Calculated properties

formula; symmetry; system; functional; remark; result
LiF(100) facet; -; ligand transfer F* + BFCl2 → Cl* + BF2Cl, which hands Cl to a top Li atom (originally bonded to 5 F), surface area of 1.18 nm² per cell; RPBE//r²SCAN+rVV10; not checked against measurements; "reactant adsorption energy before reaction (negative means binding) -0.06 eV; net reaction energy including product desorption, relative to the separated reactants -0.11 eV; final-state energy before desorption, relative to the separated reactants -0.03 eV; desorption energy of the product molecule -0.07 eV"
ferroelectric orthorhombic HfO2; -; magnesium incorporated on the hafnium sublattice complexed with yttrium incorporated on the hafnium sublattice (MgHf–YHf), ground-state configuration in each charge state; r²SCAN; "the pair may not be bound; its two charges lie on unlike sites or axes; not checked against measurements"; "charge-state transition level (3-/-) referenced to the VBM 0.77 eV; linear pressure coefficient of ε(-1/-3) − E_VBM 10 meV/GPa; ∂(E_CBM − ε(-1/-3))/∂P 1 meV/GPa"
InAl7N8; Cm; niobium incorporated on the aluminum sublattice (NbAl), ordered-alloy cell, site 4b, N coordination number 4, mean interatomic distance to these N atoms 1.90 Å; G0W0@r²SCAN + r²SCAN relaxation energies; "less sure for a partly filled d or f shell; the host's gap may be too narrow; not converged with the cell's size; not checked against measurements"; charge-state transition level (+/2+) referenced to the VBM 2.82 eV
anatase TiO2; -; nickel incorporated on the titanium sublattice (NiTi), charge -1, spin 1/2, about D2d symmetry, nucleus: Ti with 6 O at 1.93 to 2.03 Å, 2.99 Å from the atom with the most spin, mean of 4 alike; DD-PBE0 on HSE06 geometries; hardly checked against measurements for such a metal; "A_iso(⁴⁷Ti) 0.40 MHz; dipolar hyperfine constant T for ⁴⁷Ti (A∥ = a_iso + 2T) -0.20 MHz"
the reaction Rh(EtCp)(cod)* → Rh(cyclo[CH2CH2CHCHCH2CHCHCH])(EtCp)* + H* on Rh(211) precovered with 11.2 H per nm²; -; 1.78 nm² cell, cod: 1,5-cyclooctadiene; harmonic transition-state theory on RPBE//rev-vdW-DF2; "an adsorbate's ring lies on the surface, and has nearly left its metal; the barrier may be too high, as the path starts above the reactants' lowest state; may be too fast, as any rise to the separated fragments isn't counted; the reactant is unbound in this method, so this means little"; "log10 k_f(200 °C) in s⁻¹ -0.3; log10 k_f(300 °C) in s⁻¹ 2.0; log10 k_f(400 °C) in s⁻¹ 3.6"
reactant adduct in the vapor-phase protolysis step Ti(NH2)Cl3 + NH3 → Ti(NH2)2Cl2 + HCl; -; S = 0; r²SCAN-D4//ωB97X-D3(BJ); not checked against measurements; H_rel (298 K, separated reactants as zero) -63.4 kJ mol⁻¹
amorphous In-Ga-Zn-O (In:Ga:Zn = 3:2:1); -; "O atom (of a hydroxyl; neighbours Zn at 2.04 Å (which has 5 O), Zn at 2.15 Å (3 O), In at 2.51 Å (6 O); H at 0.993 Å; 0.99 Å from the defect) at interstitial H (charge -1; as a hydroxyl; nearest metals Zn at 2.2 Å, Zn at 2.4 Å, Zn at 2.5 Å, In at 3.0 Å and In at 3.1 Å)"; r²SCAN; "not checked against measurements; a learned potential made the glass; the structure isn't a minimum in HSE06; it may ionize in a larger cell; metals trap two of the electrons, and in HSE06 such forms are almost never as stable as charge +1; without the cell's charged background, about 0.2 eV higher per unit of positive charge; with the core hole its sign may differ"; "initial-state oxygen 1s core-electron binding energy minus its mean value in the film without defects 0.33 eV; initial-state O 1s core-level binding energy shift relative to the same atom in the defect-free structure 0.76 eV"
SiO2(101) surface (α-cristobalite) bearing 4.9 OH/nm² as single silanols; -; "reaction O-WCl4* + H2O2 → O-WCl3(OOH)* + HCl (co-reactant's ligand exchange; following O-H* + WCl5 → O-WCl4* + HCl; the grafted W is bonded to one O and one OH of the surface), A = 1.63 nm² per surface cell"; transition-state theory on HSE06-D3(BJ)//r²SCAN+rVV10 with a ωB97M-V cluster correction; "r2SCAN+rVV10 missed its lab check on barriers; a lower path may exist; the saddle may be that of another motion"; "log rate (base 10, s⁻¹ per free site) with the gas at 1 Torr as the initial state, at 300 °C 2.2; log rate (base 10, s⁻¹ per free site) with the gas at 1 Torr as the initial state, at 400 °C 2.2; log₁₀ of the first-order rate constant for reaction from the adsorbed state, in s⁻¹, at 100 °C -1.6; log₁₀ of the first-order rate constant for reaction from the adsorbed state, in s⁻¹, at 200 °C 1.7; log₁₀ of the first-order rate constant for reaction from the adsorbed state, in s⁻¹, at 300 °C 3.8; log₁₀ of the first-order rate constant for reaction from the adsorbed state, in s⁻¹, at 400 °C 5.3"